Relaxed structures from a DFT study of these cases:
- a regular Ge-Ge bond with added F near the interface of GeO2 on Ge(001)
- a regular Ge-Ge bond near the interface of GeO2 on Ge(001)

They can include metastable forms and reference structures, such as a clean host or a free molecule. Learned potentials proposed many of the starting structures, and made any amorphous part.

A periodic cell (FGe124H6O63, charge +1), relaxed in HSE06:
194
Lattice="11.3532 0 0 0 11.3532 0 0.4811 -0.3806 28.5721" pbc="T T T"
O 5.004 4.849 0.149
H 4.331 9.299 0.074
O 5.802 0.549 0.59
O 8.581 8.246 0.823
O 3.157 2.832 0.865
H 11.163 5.432 1.04
Ge 7.204 1.359 1.328
Ge 2.026 7.432 1.296
Ge 9.765 9.483 1.333
Ge 1.967 1.656 1.466
Ge 4.276 4.033 1.535
Ge 10.188 4.365 1.534
Ge 3.855 9.17 1.505
Ge 7.454 7.119 1.661
Ge 0.193 8.397 2.669
Ge 3.048 11.181 2.722
Ge 8.602 11.193 2.669
Ge 0.175 2.755 2.768
Ge 5.911 2.784 2.841
Ge 2.939 5.64 2.763
Ge 5.733 8.356 2.864
Ge 8.74 5.596 3.026
Ge 10.072 1.267 4.099
Ge 4.487 1.254 4.169
Ge 1.547 4.2 4.203
Ge 1.522 9.88 4.158
Ge 7.182 9.859 4.179
Ge 7.261 4.169 4.319
Ge 4.396 6.912 4.285
Ge 10.213 7.044 4.271
Ge 3.02 2.727 5.534
Ge 8.71 2.693 5.605
Ge 2.961 8.427 5.584
Ge 8.672 8.454 5.569
Ge 0.116 11.261 5.596
Ge 5.814 5.546 5.713
Ge 0.198 5.586 5.691
Ge 5.853 11.255 5.667
Ge 1.576 1.338 6.976
Ge 10.103 4.139 7.036
Ge 7.27 7.024 7.017
Ge 4.402 9.823 7.023
Ge 10.065 9.848 7.03
Ge 7.288 1.312 7.058
Ge 4.395 4.103 7.061
Ge 1.606 7.009 7.073
Ge 2.985 -0.087 8.404
Ge 0.186 2.74 8.444
Ge 8.67 5.579 8.417
Ge 5.84 8.419 8.446
Ge 11.491 8.42 8.432
Ge 8.685 -0.102 8.481
Ge 5.847 2.715 8.455
Ge 3.012 5.566 8.472
Ge 7.259 4.168 9.839
Ge 10.075 6.994 9.849
Ge 1.579 9.837 9.818
Ge 4.408 1.306 9.852
Ge 10.13 1.314 9.868
Ge 1.585 4.157 9.893
Ge 4.442 6.987 9.876
Ge 7.249 9.837 9.886
Ge 8.701 2.763 11.23
Ge 2.995 8.435 11.24
Ge 0.202 -0.12 11.268
Ge 5.808 -0.103 11.28
Ge 3.025 2.73 11.295
Ge 5.843 5.548 11.285
Ge 11.504 5.604 11.267
Ge 8.662 8.398 11.291
Ge 7.237 1.378 12.616
Ge 1.631 1.268 12.702
Ge 4.428 4.155 12.737
Ge 10.104 4.167 12.67
Ge 1.582 7.031 12.669
Ge 7.227 6.975 12.705
Ge 4.377 9.84 12.705
Ge 10.142 9.808 12.674
Ge 8.672 -0.073 13.937
Ge 11.579 2.74 14.022
Ge 5.868 2.73 14.146
Ge 2.965 5.606 14.087
Ge 8.667 5.56 14.092
Ge 5.723 8.354 14.092
Ge 3.05 -0.088 14.219
Ge 11.573 8.437 14.163
Ge 10.054 1.373 15.338
Ge 7.198 9.875 15.273
Ge 1.635 4.111 15.485
Ge 10.211 6.856 15.488
Ge 4.54 1.276 15.646
Ge 7.251 4.194 15.563
Ge 4.263 7.021 15.621
Ge 1.689 9.794 15.698
Ge 8.756 8.511 16.492
Ge 11.366 -0.081 16.742
Ge 8.918 2.931 16.808
F 10.172 9.773 16.832
Ge 5.997 -0.222 16.933
Ge 3.344 3.029 16.904
Ge 11.368 5.23 16.905
Ge 5.635 5.474 16.892
Ge 2.973 8.385 17.308
O 10.097 4.103 17.354
O 4.497 4.25 17.486
H 6.95 0.604 17.795
H 0.598 5.67 18.223
O 6.373 6.431 18.195
O 8.254 8.64 18.151
O 8.444 2.16 18.327
O 11.057 0.424 18.382
O 2.555 2.446 18.371
Ge 4.693 9.721 18.434
O 2.062 7.418 18.553
O 10.637 7.503 19.313
O 3.94 11.066 19.287
O 1.065 9.715 19.546
O 6.75 3.906 19.568
Ge 9.167 8.406 19.631
O 5.506 8.728 19.649
Ge 8.242 3.01 19.837
Ge 6.367 7.217 19.768
Ge 0.923 7.992 19.766
Ge 11.127 10.842 19.863
Ge 2.624 2.956 20.043
O 9.637 3.975 20.186
O 3.859 4.162 20.252
O 9.653 9.968 20.252
O 1.113 3.724 20.396
O 7.955 7.512 20.489
Ge 5.508 4.4 20.716
Ge 3.977 0.23 20.944
O 5.649 6.123 20.932
O 11.606 0.621 21.045
O 2.899 1.583 21.068
O 8.028 1.901 21.156
O 5.606 0.698 21.337
Ge 10.981 3.872 21.291
O 1.174 7.639 21.448
O 3.507 10.236 21.925
Ge 6.572 1.909 22.123
O 10.942 5.409 22.053
O 5.874 3.512 22.169
O 10.727 2.711 22.551
O 5.666 8.402 22.595
Ge 11.281 1.069 22.695
Ge 0.412 6.74 22.764
Ge 4.425 9.498 23.208
O 10.094 -0.025 23.282
O 10.418 7.537 23.585
O 1.317 1.003 23.737
O 3.408 2.881 23.656
O 7.688 6.413 23.704
O 6.974 1.537 23.755
O 1.711 6.287 23.833
Ge 6.103 7.167 23.781
O 4.659 6.144 23.968
H 3.938 3.577 24.055
O 3.237 8.631 24.138
O 5.047 10.828 24.147
Ge 2.115 2.267 24.639
Ge 9.22 6.716 24.598
Ge 3.177 6.939 24.551
O 7.929 10.382 24.628
Ge 6.566 0.115 24.667
Ge 9.53 -0.281 24.922
O 0.984 3.559 24.914
O 10.041 5.254 25.097
O 6.027 8.222 25.181
O 10.452 9.779 25.614
H 9.515 0.984 25.754
Ge 11.218 4.32 25.993
O 8.716 7.619 26.017
O 2.811 1.56 26.07
O 6.412 0.673 26.311
O 3.055 6.673 26.272
Ge 7.085 8.01 26.534
O 1.675 10.255 26.472
O 10.36 3.021 26.799
O 0.49 7.769 26.948
Ge 11.536 9.475 26.917
Ge 2.658 0.178 27.103
O 0.811 5.133 27.224
O 6.396 6.608 27.295
Ge 1.73 6.626 27.437
O 6.888 9.451 27.495
O 4.191 10.782 27.478
Ge 5.929 10.933 27.569
O 8.106 4.343 27.689
Ge 9.351 3.224 28.225
Ge 6.944 5.417 28.45
O 1.789 0.656 28.537
O 10.837 9.929 28.456
O 8.616 1.657 28.558

A periodic cell (FGe124H6O63, net moment 1 μB), relaxed in HSE06:
194
Lattice="11.3532 0 0 0 11.3532 0 0.4811 -0.3806 28.5721" pbc="T T T"
H 4.333 9.305 0.075
O 5.004 4.855 0.152
O 5.809 0.548 0.583
O 8.584 8.249 0.823
O 3.158 2.833 0.866
H 11.164 5.433 1.037
Ge 7.207 1.359 1.328
Ge 2.03 7.433 1.296
Ge 9.768 9.486 1.338
Ge 1.97 1.658 1.478
Ge 4.278 4.035 1.538
Ge 10.191 4.367 1.538
Ge 3.858 9.173 1.505
Ge 7.456 7.123 1.665
Ge 0.197 8.397 2.671
Ge 3.052 11.181 2.729
Ge 8.604 11.195 2.674
Ge 0.177 2.757 2.775
Ge 5.914 2.783 2.842
Ge 2.941 5.641 2.766
Ge 5.735 8.359 2.867
Ge 8.743 5.598 3.03
Ge 10.074 1.269 4.104
Ge 4.491 1.254 4.174
Ge 1.55 4.202 4.209
Ge 1.525 9.878 4.162
Ge 7.185 9.86 4.184
Ge 7.264 4.168 4.321
Ge 4.398 6.913 4.288
Ge 10.217 7.045 4.274
Ge 3.022 2.726 5.539
Ge 8.712 2.693 5.61
Ge 2.965 8.426 5.59
Ge 8.676 8.455 5.573
Ge 0.12 11.261 5.599
Ge 5.818 5.546 5.715
Ge 0.201 5.587 5.697
Ge 5.856 11.256 5.673
Ge 1.581 1.335 6.983
Ge 10.106 4.139 7.042
Ge 7.274 7.023 7.021
Ge 4.405 9.822 7.03
Ge 10.068 9.85 7.034
Ge 7.292 1.312 7.064
Ge 4.398 4.101 7.063
Ge 1.61 7.009 7.079
Ge 2.991 -0.088 8.414
Ge 0.189 2.735 8.448
Ge 8.674 5.58 8.423
Ge 0.144 8.424 8.436
Ge 8.688 -0.103 8.487
Ge 5.847 2.714 8.46
Ge 3.014 5.562 8.476
Ge 5.845 8.418 8.451
Ge 7.26 4.167 9.841
Ge 1.584 9.836 9.829
Ge 4.415 1.304 9.864
Ge 10.134 1.309 9.876
Ge 1.588 4.149 9.896
Ge 4.445 6.983 9.877
Ge 10.079 7 9.851
Ge 7.253 9.836 9.893
Ge 8.7 2.763 11.229
Ge 3.005 8.431 11.246
Ge 0.204 -0.123 11.281
Ge 5.821 -0.102 11.295
Ge 3.022 2.721 11.304
Ge 5.845 5.547 11.289
Ge 11.511 5.608 11.261
Ge 8.671 8.404 11.299
Ge 7.261 1.373 12.635
Ge 1.631 1.263 12.719
Ge 4.43 4.148 12.738
Ge 10.103 4.177 12.654
Ge 1.586 7.03 12.67
Ge 7.229 6.978 12.706
Ge 4.383 9.839 12.714
Ge 10.146 9.806 12.694
Ge 8.705 -0.057 13.976
Ge 11.548 2.738 14.007
Ge 5.865 2.718 14.146
Ge 2.968 5.602 14.086
Ge 8.662 5.557 14.085
Ge 5.743 8.364 14.103
Ge 3.021 -0.137 14.236
Ge 11.581 8.426 14.17
Ge 7.236 9.87 15.286
Ge 10.141 1.326 15.399
Ge 1.621 4.097 15.463
Ge 10.188 6.864 15.474
Ge 4.523 1.251 15.626
Ge 7.255 4.18 15.557
Ge 4.266 7.026 15.614
Ge 1.591 9.828 15.75
Ge 8.872 8.606 16.505
Ge 8.943 2.913 16.774
F 10.212 9.756 16.799
Ge 0.489 0.413 16.892
Ge 3.333 3.013 16.877
Ge 11.355 5.234 16.871
Ge 5.631 5.465 16.881
Ge 5.995 11.123 16.92
Ge 2.947 8.392 17.271
O 10.086 4.112 17.351
O 4.491 4.232 17.461
H 6.924 0.608 17.796
O 8.257 8.598 18.145
H 0.606 5.672 18.181
O 6.34 6.397 18.217
O 8.422 2.176 18.302
O 2.569 2.453 18.375
Ge 4.679 9.706 18.409
O 10.984 0.462 18.451
O 2.078 7.397 18.538
O 10.631 7.462 19.322
O 3.929 11.053 19.278
O 1.056 9.69 19.501
O 6.748 3.91 19.575
Ge 9.168 8.388 19.619
O 5.494 8.724 19.64
Ge 0.92 7.971 19.73
Ge 8.242 3.012 19.813
Ge 6.365 7.219 19.764
Ge 11.122 10.814 19.856
Ge 2.643 2.977 20.036
O 9.638 3.972 20.185
O 3.861 4.198 20.257
O 9.665 9.928 20.284
O 1.121 3.726 20.393
O 7.949 7.51 20.492
Ge 5.514 4.415 20.721
Ge 3.976 0.229 20.925
O 5.669 6.133 20.96
O 11.697 0.484 21.108
O 2.933 1.609 21.066
O 8.026 1.901 21.136
O 5.61 0.67 21.345
Ge 10.985 3.854 21.279
O 1.175 7.61 21.42
O 3.492 10.255 21.931
Ge 6.572 1.901 22.102
O 10.941 5.366 22.096
O 5.86 3.498 22.164
O 10.74 2.663 22.513
O 5.658 8.421 22.59
Ge 11.297 1.028 22.698
Ge 0.408 6.733 22.739
Ge 4.414 9.513 23.203
O 10.074 -0.02 23.301
O 10.413 7.53 23.565
O 6.978 1.532 23.738
O 3.397 2.874 23.666
O 7.677 6.415 23.692
O 1.304 0.99 23.785
O 1.698 6.3 23.832
Ge 6.092 7.17 23.758
O 4.646 6.149 23.95
H 3.919 3.585 24.049
O 3.229 8.64 24.135
O 5.036 10.828 24.166
Ge 3.167 6.947 24.54
Ge 9.212 6.719 24.579
O 7.916 10.379 24.646
Ge 6.56 0.122 24.661
Ge 2.103 2.272 24.653
Ge 9.518 -0.281 24.937
O 0.975 3.571 24.909
O 10.019 5.258 25.107
O 6.012 8.21 25.172
O 10.448 9.78 25.623
H 9.497 0.976 25.782
Ge 11.21 4.33 25.989
O 8.708 7.626 25.996
O 2.797 1.586 26.097
O 6.407 0.687 26.306
O 3.053 6.676 26.262
Ge 7.078 8.011 26.518
O 1.672 10.267 26.476
O 10.36 3.028 26.801
Ge 11.536 9.483 26.922
O 0.495 7.778 26.955
Ge 2.654 0.19 27.111
O 0.807 5.143 27.219
O 6.4 6.612 27.296
Ge 1.734 6.631 27.434
O 6.878 9.454 27.479
O 4.189 10.793 27.479
Ge 5.928 10.94 27.561
O 8.104 4.343 27.695
Ge 9.353 3.228 28.229
Ge 6.945 5.422 28.454
O 10.837 9.935 28.461
O 1.787 0.652 28.551
O 8.62 1.658 28.559

A periodic cell (FGe124H6O63, charge -1), relaxed in HSE06:
194
Lattice="11.3532 0 0 0 11.3532 0 0.4811 -0.3806 28.5721" pbc="T T T"
O 4.993 4.846 0.146
H 4.31 9.309 0.07
O 5.805 0.544 0.569
O 8.575 8.237 0.816
O 3.149 2.823 0.859
H 11.151 5.426 1.031
Ge 7.202 1.35 1.323
Ge 2.024 7.425 1.295
Ge 9.761 9.473 1.337
Ge 1.961 1.647 1.471
Ge 4.268 4.025 1.535
Ge 10.179 4.361 1.541
Ge 3.846 9.168 1.504
Ge 7.446 7.115 1.663
Ge 0.186 8.382 2.669
Ge 3.037 11.171 2.732
Ge 8.592 11.182 2.669
Ge 0.165 2.745 2.77
Ge 5.903 2.771 2.837
Ge 2.929 5.629 2.763
Ge 5.723 8.349 2.864
Ge 8.729 5.59 3.032
Ge 10.057 1.257 4.1
Ge 4.477 1.246 4.174
Ge 1.536 4.191 4.206
Ge 1.508 9.865 4.162
Ge 7.171 9.852 4.183
Ge 7.247 4.157 4.32
Ge 4.383 6.903 4.285
Ge 10.204 7.036 4.277
Ge 3.006 2.716 5.541
Ge 8.694 2.681 5.61
Ge 2.947 8.413 5.59
Ge 8.662 8.448 5.574
Ge 0.097 11.245 5.596
Ge 5.799 5.534 5.715
Ge 0.184 5.574 5.698
Ge 5.839 11.245 5.673
Ge 1.554 1.322 6.973
Ge 10.085 4.127 7.042
Ge 7.256 7.016 7.013
Ge 4.384 9.811 7.029
Ge 10.051 9.838 7.045
Ge 7.271 1.301 7.067
Ge 4.379 4.092 7.069
Ge 1.592 6.995 7.083
Ge 2.957 -0.102 8.404
Ge 0.163 2.717 8.445
Ge 8.65 5.572 8.416
Ge 5.824 8.404 8.447
Ge 11.48 8.407 8.447
Ge 8.665 -0.112 8.495
Ge 5.827 2.702 8.467
Ge 2.993 5.549 8.486
Ge 7.24 4.167 9.841
Ge 1.566 9.825 9.838
Ge 4.372 1.29 9.853
Ge 10.108 1.305 9.887
Ge 1.56 4.124 9.896
Ge 4.428 6.974 9.883
Ge 10.055 6.979 9.856
Ge 7.227 9.82 9.892
Ge 8.684 2.781 11.241
Ge 5.764 -0.125 11.274
Ge 11.528 -0.138 11.284
Ge 2.989 2.701 11.316
Ge 5.824 5.537 11.297
Ge 11.477 5.565 11.264
Ge 3.001 8.426 11.259
Ge 8.643 8.384 11.3
Ge 7.181 1.388 12.571
Ge 1.565 6.996 12.634
Ge 1.6 1.236 12.736
Ge 4.396 4.143 12.742
Ge 10.086 4.165 12.715
Ge 7.212 6.957 12.721
Ge 10.108 9.799 12.69
Ge 4.375 9.826 12.752
Ge 8.566 -0.077 13.884
Ge 5.815 2.7 14.144
Ge 11.531 2.698 14.062
Ge 2.933 5.59 14.093
Ge 8.666 5.595 14.141
Ge 11.513 8.322 14.12
Ge 5.772 8.368 14.139
Ge 2.98 -0.16 14.263
Ge 9.982 1.275 15.305
Ge 7.339 9.79 15.347
Ge 1.59 4.102 15.497
Ge 7.221 4.175 15.533
Ge 4.474 1.245 15.65
Ge 4.264 7.016 15.603
Ge 10.064 6.997 15.6
Ge 1.546 9.681 15.66
Ge 9.344 9.154 16.599
Ge 11.34 -0.122 16.706
F 1.341 1.136 16.673
Ge 8.902 2.899 16.745
Ge 11.295 5.28 16.841
Ge 3.286 3.008 16.928
Ge 5.617 5.453 16.871
Ge 6.015 11.113 16.859
O 10.059 4.095 17.284
Ge 2.949 8.384 17.264
O 4.491 4.224 17.469
H 6.884 0.616 17.78
O 8.442 8.871 18.148
H 0.55 5.633 18.182
O 6.348 6.399 18.197
O 8.434 2.169 18.299
O 10.813 0.191 18.378
Ge 4.692 9.736 18.373
O 2.605 2.536 18.482
O 2.104 7.398 18.555
O 10.677 7.492 19.33
O 3.98 11.086 19.276
O 6.826 3.947 19.604
Ge 9.217 8.441 19.628
O 5.497 8.731 19.605
O 1.137 9.702 19.62
Ge 6.384 7.238 19.727
Ge 8.306 3.015 19.803
Ge 0.961 7.973 19.756
Ge 11.145 10.784 19.89
Ge 2.71 3.036 20.124
O 9.738 3.935 20.151
O 3.937 4.247 20.337
O 7.98 7.516 20.415
O 9.782 9.857 20.5
O 1.228 3.812 20.589
Ge 5.598 4.451 20.753
Ge 4.029 0.255 20.919
O 11.658 0.645 21.001
O 5.743 6.171 20.979
O 3.004 1.638 21.121
O 8.088 1.915 21.14
Ge 11.016 3.871 21.327
O 5.663 0.682 21.364
O 1.22 7.56 21.439
O 3.53 10.281 21.926
Ge 6.634 1.918 22.103
O 5.949 3.524 22.192
O 10.885 5.381 22.151
O 10.734 2.684 22.565
O 5.686 8.438 22.586
Ge 11.332 1.056 22.655
Ge 0.417 6.728 22.755
Ge 4.439 9.527 23.194
O 10.174 -0.064 23.264
O 10.443 7.546 23.604
O 1.365 1.01 23.715
O 7.032 1.535 23.741
O 3.442 2.921 23.7
O 7.699 6.422 23.689
Ge 6.112 7.177 23.742
O 4.663 6.16 23.943
O 1.706 6.297 23.858
H 3.932 3.644 24.103
O 3.25 8.648 24.119
O 5.069 10.828 24.174
Ge 3.183 6.957 24.534
Ge 6.601 0.119 24.646
Ge 2.128 2.279 24.632
Ge 9.23 6.72 24.585
O 7.961 10.381 24.603
Ge 9.564 -0.282 24.886
O 0.976 3.554 24.907
O 10.023 5.254 25.125
O 6.034 8.209 25.164
O 10.449 9.78 25.632
H 9.545 0.995 25.701
Ge 11.221 4.323 25.989
O 8.718 7.614 26.01
O 2.798 1.572 26.079
O 6.454 0.668 26.298
O 3.073 6.697 26.261
Ge 7.085 7.996 26.518
O 1.679 10.253 26.469
O 10.368 3.026 26.808
Ge 11.542 9.473 26.922
O 0.499 7.768 26.951
Ge 2.663 0.179 27.096
O 0.835 5.133 27.208
O 6.397 6.596 27.286
Ge 1.749 6.63 27.428
O 4.204 10.788 27.445
O 6.883 9.437 27.481
Ge 5.942 10.93 27.545
O 8.092 4.325 27.691
Ge 9.35 3.221 28.229
O 1.796 0.637 28.537
Ge 6.938 5.41 28.452
O 10.845 9.921 28.463
O 8.623 1.648 28.557

A periodic cell (FGe124H6O63, charge -1), relaxed in HSE06:
194
Lattice="11.3532 0 0 0 11.3532 0 0.4811 -0.3806 28.5721" pbc="T T T"
O 4.998 4.845 0.149
H 4.317 9.304 0.071
O 5.823 0.509 0.562
O 8.578 8.246 0.818
O 3.152 2.826 0.861
H 11.152 5.425 1.024
Ge 7.204 1.344 1.316
Ge 2.026 7.423 1.292
Ge 9.765 9.479 1.339
Ge 1.962 1.65 1.468
Ge 4.272 4.026 1.538
Ge 10.181 4.361 1.535
Ge 3.848 9.169 1.503
Ge 7.446 7.121 1.653
Ge 0.191 8.385 2.668
Ge 3.037 11.173 2.728
Ge 8.598 11.188 2.672
Ge 0.168 2.749 2.77
Ge 5.906 2.767 2.834
Ge 2.934 5.632 2.765
Ge 5.726 8.353 2.863
Ge 8.728 5.593 3.023
Ge 10.063 1.261 4.104
Ge 4.479 1.246 4.172
Ge 1.54 4.195 4.206
Ge 1.512 9.868 4.163
Ge 7.175 9.855 4.181
Ge 7.252 4.157 4.315
Ge 4.389 6.907 4.287
Ge 10.206 7.037 4.272
Ge 3.011 2.719 5.54
Ge 8.701 2.686 5.612
Ge 2.954 8.418 5.593
Ge 8.665 8.45 5.572
Ge 0.103 11.248 5.601
Ge 5.807 5.537 5.715
Ge 0.189 5.578 5.697
Ge 5.844 11.248 5.673
Ge 1.561 1.328 6.976
Ge 10.092 4.133 7.045
Ge 7.264 7.02 7.016
Ge 4.392 9.815 7.032
Ge 10.053 9.838 7.045
Ge 7.277 1.305 7.067
Ge 4.386 4.095 7.068
Ge 1.598 6.999 7.083
Ge 2.968 -0.094 8.406
Ge 8.66 5.581 8.422
Ge 11.479 8.404 8.448
Ge 8.668 -0.111 8.497
Ge 0.173 2.727 8.451
Ge 5.835 2.71 8.468
Ge 3.002 5.554 8.487
Ge 5.835 8.411 8.451
Ge 7.247 4.177 9.844
Ge 1.567 9.829 9.825
Ge 4.385 1.299 9.856
Ge 10.113 1.309 9.883
Ge 1.569 4.139 9.904
Ge 4.442 6.976 9.884
Ge 10.063 6.98 9.874
Ge 7.232 9.827 9.907
Ge 8.683 2.778 11.235
Ge 2.995 8.425 11.238
Ge 5.765 -0.115 11.29
Ge 11.536 -0.134 11.277
Ge 3.008 2.717 11.314
Ge 5.842 5.55 11.311
Ge 11.482 5.564 11.292
Ge 8.652 8.392 11.314
Ge 7.186 1.403 12.588
Ge 1.576 7.014 12.646
Ge 1.614 1.247 12.716
Ge 10.077 4.144 12.727
Ge 7.229 6.97 12.747
Ge 4.35 9.822 12.736
Ge 10.119 9.811 12.698
Ge 4.413 4.152 12.753
Ge 8.65 0.008 13.893
Ge 11.537 2.668 14.064
Ge 2.958 5.612 14.098
Ge 0.264 8.433 14.138
Ge 5.746 8.384 14.125
Ge 5.843 2.733 14.174
Ge 8.681 5.582 14.162
Ge 2.968 -0.15 14.254
Ge 7.264 9.922 15.243
Ge 10.109 1.213 15.42
Ge 1.604 4.092 15.456
Ge 10.243 6.943 15.5
Ge 4.482 1.235 15.621
Ge 7.248 4.189 15.604
Ge 4.277 7.034 15.625
Ge 1.499 9.859 15.779
Ge 8.755 8.557 16.528
F 7.435 7.188 16.587
Ge 8.944 2.869 16.762
Ge 10.68 10.6 16.765
Ge 5.995 -0.224 16.887
Ge 3.294 2.994 16.868
Ge 11.35 5.239 16.863
Ge 5.628 5.493 16.932
Ge 2.93 8.415 17.25
O 10.062 4.116 17.289
O 4.503 4.168 17.358
H 6.882 0.646 17.775
H 0.594 5.616 18.199
O 8.422 9.001 18.218
O 8.442 2.162 18.317
O 10.786 0.114 18.361
O 2.518 2.519 18.395
Ge 4.691 9.71 18.391
O 5.836 6.21 18.542
O 2.07 7.421 18.528
O 10.645 7.496 19.298
O 3.975 11.082 19.261
O 6.886 3.986 19.645
Ge 0.934 7.97 19.746
Ge 9.188 8.426 19.658
O 5.523 8.78 19.67
O 1.111 9.697 19.678
Ge 8.33 3.007 19.824
Ge 6.292 7.233 19.868
Ge 11.095 10.764 19.904
Ge 2.716 3.022 20.046
O 9.789 3.892 20.133
O 3.973 4.216 20.213
O 7.963 7.438 20.386
O 1.263 3.817 20.571
O 9.76 9.813 20.563
Ge 5.601 4.461 20.744
Ge 4.028 0.245 20.906
O 11.607 0.656 20.983
O 3.007 1.638 21.061
O 8.09 1.91 21.16
O 5.766 6.153 21.186
Ge 11.053 3.853 21.32
O 5.667 0.65 21.355
O 1.208 7.517 21.415
O 3.518 10.288 21.928
Ge 6.617 1.903 22.095
O 10.886 5.36 22.14
O 5.886 3.482 22.167
O 10.766 2.686 22.574
O 5.666 8.432 22.553
Ge 11.326 1.045 22.652
Ge 0.4 6.716 22.746
Ge 4.431 9.522 23.189
O 10.165 -0.067 23.267
O 10.412 7.533 23.571
O 1.364 0.989 23.705
O 7.011 1.53 23.737
O 3.43 2.899 23.674
O 7.682 6.384 23.651
Ge 6.083 7.124 23.669
O 4.621 6.132 23.916
O 1.676 6.302 23.869
H 3.908 3.643 24.051
O 3.235 8.64 24.102
O 5.063 10.81 24.182
Ge 3.166 6.953 24.527
Ge 6.592 0.115 24.645
Ge 2.122 2.267 24.618
Ge 9.205 6.698 24.554
O 7.95 10.375 24.601
Ge 9.555 -0.292 24.888
O 0.979 3.546 24.903
O 10.018 5.246 25.103
O 6.008 8.156 25.102
O 10.44 9.769 25.632
H 9.536 0.983 25.707
Ge 11.216 4.319 25.975
O 8.689 7.597 25.973
O 2.795 1.565 26.067
O 6.443 0.667 26.297
O 3.063 6.706 26.257
Ge 7.049 7.972 26.465
O 1.671 10.254 26.471
O 10.364 3.025 26.798
Ge 11.533 9.474 26.925
O 0.487 7.769 26.968
Ge 2.655 0.182 27.095
O 0.825 5.133 27.196
O 6.377 6.582 27.266
Ge 1.74 6.627 27.425
O 6.846 9.413 27.429
O 4.193 10.794 27.459
Ge 5.933 10.918 27.536
O 8.096 4.332 27.688
Ge 9.35 3.222 28.223
Ge 6.935 5.415 28.44
O 1.789 0.651 28.533
O 8.617 1.651 28.55
O 10.838 9.932 28.464
